Calculated properties

[DFT (r2SCAN)] amorphous Ga-Zn-O with Ga:Zn = 1:2, Ga atom (bonded to 4 O at 1.81 to 1.92 Å), pristine, quenched model 2 (remark: such values missed their lab check; a learned potential made the glass): C_Q(⁷¹Ga) = 21.8 MHz, EFG asymmetry parameter η = 0.19
[LAK on r2SCAN geometries] a-In–Ga–Zn–O with cation ratio In:Ga:Zn = 3:2:1, In atom (bonded to 6 O; 2.76 Å from the defect) at interstitial H (charge +1; as a hydroxyl; nearest metals Ga at 2.4 Å, Ga at 2.7 Å, In at 2.8 Å, Ga at 3.1 Å and Ga at 3.4 Å) (remark: such values missed their lab check, which had only other elements; a learned potential made the glass; the sign means little, as η is near 1): ¹¹⁵In quadrupolar coupling constant C_Q = 125 MHz
[DFT (r2SCAN)] amorphous InGaZnO4 quenched at 3 K/ps, Ga atom (bonded to 5 O and 1 H; to 5 O without the defect; 2.03 Å from the defect) at interstitial H (charge -1; as H on metal; nearest metals Zn at 1.8 Å, Zn at 2.0 Å, Ga at 2.0 Å, Ga at 2.8 Å and Zn at 3.1 Å) (remark: not checked against measurements; a learned potential made the glass; usually not the lowest form at this charge; without the cell's charged background, about 0.2 eV higher per unit of positive charge; with the core hole its sign may differ): ΔEB(Ga 1s, initial state) with respect to the pristine-film Ga average = -0.44 eV, initial-state gallium 1s core-electron binding energy minus that of the same atom without the defect = -0.19 eV
[DFT (PBEsol)] polar orthorhombic (space group No. 29) HfO2 co-substituted with Y (12.5% of cation sites) and Si (6.25% of cation sites) plus compensating O-site vacancies (3.12% of O sites), fully relaxed (zero stress), one Hf26Y4Si2O62 SQS realization, single ferroelectric domain, Voigt axes 1 ∥ long lattice vector and 3 ∥ P counted from fluorite (remark: not checked against measurements; the polar phase is strongly distorted): piezoelectric stress constant e31 = -2.18 C m⁻², piezoelectric stress constant e32 = -1.75 C m⁻², piezoelectric stress constant e15 = -0.04 C m⁻², piezoelectric stress constant e24 = 0.71 C m⁻²
[PBE0-D3(BJ)] gas-phase reaction Bi(SiH3)3 → Bi(SiH3)2 + SiH3 (remark: not checked against measurements): bond dissociation enthalpy at 298 K = 221.6 kJ mol⁻¹, ΔrS(298 K, 1 bar) = 160 J/(mol K)
[LAK + a wind-force scattering model] Cu (space group Fm-3m, no. 225), hop of a single Ir impurity into an adjacent Cu vacancy, jump vector (0, 0.5, 0.5) in fractional coordinates, jump length 2.53 Å (remark: the same calculation in r2SCAN missed its lab check): electron-wind coefficient K = Z*_wind ρ for current along the jump (negative for a push along the electron flow) = -513 uOhm cm
[transition-state theory on r2SCAN+rVV10] amorphous TiO2 with 4.1×10¹⁴ OH/cm², reaction O-H* + Ru(EtCp)(dmpd) → O-Ru(dmpd)* + EtCpH (Ru(EtCp)(dmpd) = (2,4-dimethylpentadienyl)(ethylcyclopentadienyl)ruthenium), surface cell area 1.46 nm², p = 10 Pa (remark: this method missed its lab check on sticking probabilities; one patch of a glass that a learned potential made; with estimated vibrations): log₁₀ of the Arrhenius prefactor for the surface reaction starting from the adsorbed state, in s⁻¹, at 250 °C = 11.8, log10 of the forward rate constant from the adsorbed state (s⁻¹) at 250 °C = -4.1
[ωB97M-V//ωB97X-D3(BJ)] gaseous [NbF5]2, name: niobium pentafluoride dimer: F 2p character of the orbital vacated on vertical ionization = 99 %, RMS radius of the orbital vacated by vertical ionization = 2.1 Å
[PBEsol on r2SCAN geometries] TiN(001)/m-HfO2(010)/TiN(001) (+3.7 O/nm²), interstitial O (2.0 Å into the monoclinic HfO2(010) from the electrode's outer plane; nearest its centre are O at 0.0 Å, Hf at 2.0 Å and Ti at 2.1 Å) in a stack (remark: atoms' shifts narrowly missed their lab check; one small model of the interface; includes a wider rearrangement of the stack): defect-induced initial-state O 1s core-level shift for one atom 3.5 Å from the defect center = -0.14 eV, defect-induced Ti 2p core-level binding energy shift (initial-state approximation, single atom at 3.6 Å from the defect centre, lower-valued of 2 groups there) = -0.04 eV, defect-induced Ti 2p BE shift without final-state effects (one atom 3.6 Å from the defect center, higher signed value of the 2 site types there) = 0.02 eV, defect-induced initial-state N 1s core-level shift for one atom 3.6 Å from the defect center = -0.24 eV
[DFT (r2SCAN)] Pt(111)/m-HfO2(010)/Pt(111) stack with an interstitial H, interface #1, 1.7 Å from the electrode's outermost atomic layer, 9.4×10¹³/cm² (remark: one site in one model; only its sign was checked against measurements): change in electron barrier height, ΔΦB,n (positive = higher EWF) = -0.04 eV
[scalar-relativistic LDA] isolated neutral Zr–Tc atom pair, lowest potential curve found, separated-atom asymptote set to zero (remark: not checked against measurements): pair interaction energy at an interatomic distance of 0.3 Å = 10305.2 eV, pair interaction energy at an interatomic distance of 0.35 Å = 6978.9 eV, pair interaction energy at an interatomic distance of 0.4 Å = 4965.9 eV, pair interaction energy at an interatomic distance of 0.45 Å = 3485.2 eV, pair interaction energy at an interatomic distance of 0.5 Å = 2498.6 eV, pair interaction energy at an interatomic distance of 0.6 Å = 1394.9 eV
[RPBE ΔSCF on r2SCAN+rVV10 geometries] gaseous tetrakis(dimethylamido)titanium (Ti(NMe2)4), Ti atom (bonded to 4 N), one molecule in free space (remark: less sure for a transition metal in a compound): Ti 2p3/2 chemical shift referenced to the titanium atom bonded to 4 Cl in the free TiCl4 molecule = -4.20 eV
[DFT (r2SCAN)] a-In–Ga–Zn–O with cation ratio In:Ga:Zn = 2:2:1, In atom (with a share of the trapped electrons; neighbours O at 2.15, 2.18, 2.27, 2.31 and 2.39 Å; nearest metal In at 2.83 Å; 2.74 Å from the defect) at interstitial H (charge -1; as a hydroxyl; nearest metals Ga at 2.4 Å, In at 2.6 Å, In at 2.7 Å, In at 3.2 Å and In at 3.2 Å) (remark: such values missed their lab check, which had only other elements; a learned potential made the glass; metals trap two of the electrons, and in HSE06 such forms are almost never as stable as charge +1; includes a lasting rearrangement of the glass): ¹¹⁵In quadrupolar coupling constant C_Q = -261 MHz, EFG asymmetry parameter η = 0.29
[DFT (r2SCAN)] a-In–Ga–Zn–O with cation ratio In:Ga:Zn = 10:1:1, O atom (bonded to 4 In; 3.53 Å from the defect) at interstitial H (charge +1; as a hydroxyl; nearest metals In at 2.7 Å, In at 2.7 Å, In at 2.8 Å, In at 2.8 Å and In at 2.9 Å) (remark: such values missed their lab check; a learned potential made the glass): ¹⁷O NMR quadrupolar coupling parameter C_Q = 2.05 MHz, EFG asymmetry parameter η = 0.60
[r2SCAN+rVV10] EtOH adsorbed on bare Ru(0001), coverage 0.99 per nm², intact: surface deformation energy = 0.03 eV, E_def(adsorbate) = 0.04 eV, interaction energy between the distorted adsorbate and distorted surface = -1.08 eV, nonlocal vdW term of the adsorption energy = -0.34 eV
[r2SCAN on HSE06 geometries] monoclinic HfO2 (space group P21/c, no. 14), complex of a nitrogen interstitial and a nitrogen interstitial, charge -1, spin 1/2, about Ci symmetry, nucleus: O with 4 Hf at 2.15 to 2.26 Å, 4.54 Å from the atom with the most spin, mean of 2 alike: eQV_zz/h at the ¹⁷O nucleus = -0.77 MHz, spin density integrated over the atom's Voronoi cell = 0.003 electrons
[ωB97X-D3(BJ)] gaseous Mo(CO)5(CNMe), name: pentacarbonyl(methyl isocyanide)molybdenum: ZPE = 2.441 eV
[hybrid DFT (HSE06)] O vacancy with added Se near the amorphous SiO2/amorphous InGaZnO4 interface (model 2), 1.2 Å into the a-InGaZnO4 from interface 1 (remark: one site in one model; the defect moves or rebonds away from this site; a nearby site is lower; a lower structure may be missing; its depth differs with its charge; not checked against measurements): passivation reaction energy (negative if exothermic) exchanging atoms with trigonal Se (Fermi level at mid-gap of amorphous InGaZnO4) = 1.08 eV, passivation energy, H2Se in and H2 out, exothermic < 0, Fermi level at amorphous InGaZnO4 mid-gap = 1.07 eV
[RPBE//r2SCAN+rVV10] alpha-cristobalite SiO2 (101) with NH2 sites at an areal density of 4.9 per nm², reaction N-H* + Hf(NEtMe)4 → N-Hf(NEtMe)3* + HNEtMe (first ligand exchange), 1.63 nm² supercell (remark: not checked against measurements; the surface is metastable, as it has a lower form): binding energy before reaction (negative if bound) = 0.64 eV, overall reaction energy, from separated reactants to separated products = 0.21 eV, reaction energy for the lowest-energy site found, between separated reactants and separated products = 0.41 eV, reaction energy to the adsorbed product state, referenced to the separated reactants, before desorption = 1.42 eV, E_des (product) = -1.21 eV
[DFT (PBEsol)] SrRu2As2 (space group I4/mmm), r2SCAN structure: ρ₀λ product along a (constant mean free path approximation) = 23.3 ×10⁻¹⁶ Ω m², ρλ along the c axis at constant λ = 22.6 ×10⁻¹⁶ Ω m², ρλ (constant λ, from direction-averaged σ) = 23.0 ×10⁻¹⁶ Ω m²
[r2SCAN+rVV10] Pd(111) with adsorbed O2 and no other surface species or termination layer, intact molecule, surface coverage 0.95 nm^-2: net charge of the adsorbed species by Bader partitioning = -0.66 e, ΔΦ_ads = 0.19 eV, unsigned net spin moment of the adsorbate by Hirshfeld population analysis = 0.00 μB
[PBEsol ΔSCF on r2SCAN geometries] zinc-blende GaP (space group F-43m), vacancy of P, charge -1, atom: P with 4 Ga at 2.35 to 2.38 Å, 3.9 Å from the defect (remark: such values missed their lab check, which had only other elements): P 2p core-level shift (CLS) referenced to the ideal bulk crystal = -0.43 eV
[ωB97M(2)//PBE0-D3(BJ)] gas-phase reaction Rh(EtCp)(chd) → Rh(chd) + EtCp, chd: 1,3-cyclohexadiene (remark: not checked against measurements; far from the other functionals; a structure keeps a stray imaginary mode): bond dissociation enthalpy at 298 K = 489.3 kJ mol⁻¹
[HSE06 on r2SCAN+rVV10 geometries] strontium-doped tetragonal Hf0.5Zr0.5O2 (space group P42/nmc) with Sr on 3.12% of its cation sites and compensating vacancies on 1.56% of its O sites, zero stress, one Zr16Hf15SrO63 special quasirandom structure (SQS) (remark: not checked against measurements; the tetragonal cell is distorted, and is tetragonal only on average): theoretical bandgap (counting any defect levels) = 5.64 eV
[TASK] amorphous HfO2 on amorphous InGaZn4O7, interface #1 (remark: one small model of the interface; the same calculation in HSE06 missed its lab check): valence band maximum of amorphous InGaZn4O7 relative to that of amorphous HfO2 = -0.11 eV, conduction band step going from amorphous InGaZn4O7 up to amorphous HfO2 = 3.18 eV
[ωB97M-V//PBE0-D3(BJ)] gas-phase reaction ScCl2(NiPr2) → ScCl2 + NiPr2 (remark: not checked against measurements; unsure, as CCSD(T) disagrees): bond dissociation enthalpy at 298 K = 376.1 kJ mol⁻¹, reaction Gibbs free energy at 298 K and 1 bar = 322 kJ mol⁻¹, reaction Gibbs free energy at 500 K and 1 bar = 282 kJ mol⁻¹, reaction Gibbs free energy at 700 K and 1 bar = 243 kJ mol⁻¹
[scalar-relativistic MP2] an isolated pair of neutral Si and Sc atoms, lowest electronic state found, relative to the separate atoms (remark: not checked against measurements): pair interaction energy at an interatomic distance of 0.45 Å = 909.0 eV, pair interaction energy at an interatomic distance of 0.5 Å = 675.4 eV, pair interaction energy at an interatomic distance of 0.6 Å = 403.5 eV, pair interaction energy at an interatomic distance of 0.7 Å = 263.1 eV, pair interaction energy at an interatomic distance of 0.8 Å = 178.9 eV, pair interaction energy at an interatomic distance of 0.9 Å = 118.3 eV
[ωB97M-V/SMD//B3LYP-D4 with no outer waters and a literature proton hydration energy] Ag(NH3)(H2O)3+ = Ag(NH3)(OH) + 2 H2O + H+ (aqueous) (remark: this method missed its lab check; the method's mean absolute error on like measurements is 4.1 log units): acid ionization constant (pK_a) at 25 °C = 7.9, ΔG°_rxn(25 °C) = 45.0 kJ mol⁻¹
[r2SCAN+rVV10] amorphous SiBCN (hydrogen content 8 at.%, cell composition Si28B24N54C8H10), reaction B-C + H2O → B-OH + H-C of one molecule with one B-C bond, at one 1.55 Å bond picked as typical, with the attacked B bonded to 2 N and 1 C, and the leaving C to 2 B and 2 Si at angles of 99°, 111° and 118° to the bond, in the product (remark: the glass is a bond-switching model): Bader atomic charge Q of the attacked boron centre = 2.32 e, Bader charge of the leaving carbon = -2.09 e, net Bader charge on the reacting molecule's O = -1.44 e, q_Bader(transferred H) = -0.02 e
[DFT (r2SCAN)] C (space group Fd-3m), Ge on C's site next to a vacancy of C, in the lowest form on its migration path (remark: this method missed its lab check): lowest of the three principal elastic dipole components, charge -2, Fermi level pinned to the VBM (positive = lattice dilation) = -16.8 eV, elastic dipole P_mid (intermediate eigenvalue, positive for outward expansion of the crystal), charge -2, EF = VBM = 32.7 eV, largest principal elastic dipole component, q = -2, Fermi level referenced to and set at the VBM (positive sign for lattice dilation) = 32.7 eV
[DFT (r2SCAN)] RuAl (space group Pm-3m, no. 221), [110] compression with full transverse and shear relaxation (remark: run without spin, though a magnetic state lies lower at the highest stress): Ru–Ru bond length (most elongated bond, 10% compressive strain) = 3.143 Å
[DFT (PBEsol)] Ca adatom on a C15 Al2Ca(100) slab terminated by Ca atoms, lowest-energy termination, no surface reconstruction (remark: not checked against measurements; this ideal face wouldn't be stable in equilibrium): effective formation energy at 300 °C relative to the stoichiometric bulk crystal = 0.60 eV